near-interface Si dangling bond (three N neighbours) with an extra S, SiO2 on Si3N4, 6.8 Å into the amorphous Si3N4 from interface 1 by HSE06 (remark: one site in one model; the site was built around H, so may be tight; a lower structure may be missing; the passivant also bonds to other atoms; not checked against measurements) -> passivation energy ΔE_pass relative to solid orthorhombic S8 (negative = exothermic), E_F at midgap of amorphous Si3N4 0.72 eV, reaction energy of defect + H2S → passivated defect + H2 (negative if exothermic), Fermi level at mid-gap of amorphous Si3N4 1.15 eV